{"compound": "RhPdBi", "space_group": "No. 129", "method": "DFT (r2SCAN)", "field gradient Vzz (Bi) [×10²¹ V/m²]": -24.9, "field gradient's asymmetry (Bi)": 0.00, "quadrupole coupling size (Bi) [MHz]": 254, "highest NQR line (Bi) [MHz]": 42.4}
{"compound": "Sc2Co2Zn", "space_group": "No. 71", "method": "DFT (r2SCAN)", "bulk modulus [GPa]": 110}
{"compound": "Sc2ZrAgO", "space_group": "P4/mmm", "method": "DFT (r2SCAN)", "mean Bader basin volume (Sc) [Å³]": 12.0, "mean Bader basin volume (Zr) [Å³]": 17.2, "mean Bader basin volume (Ag) [Å³]": 32.8, "mean Bader basin volume (O) [Å³]": 11.3}
{"compound": "ZrNb2Ru", "space_group": "Immm", "method": "DFT (r2SCAN)", "absorption of a small sphere in water (400 to 700 nm) [μm²/μm³]": 9.5, "absorption of a small sphere in water (700 to 1350 nm) [μm²/μm³]": 3.3}